Simulation summary

When the point defect Mo_Bi (site 2 of 4) in trigonal Bi2Se (#164) (12.5% Mo-doped) is calculated with DFT (PBEsol) (remark: doubtful), the DOS spin polarization near EF is 15.66 %.